DFT results

1. Al₂CS(112̄0) surface (space group R3̄m), 9.6 Å film: PBE+D4 electron affinity χ 4.62 eV